DFT results

crystal & space group & functional & computed band gap [eV] \\
\hline
Cd1 Ge1 O5 Sn1 & C2/c & HSE & 3.42 \\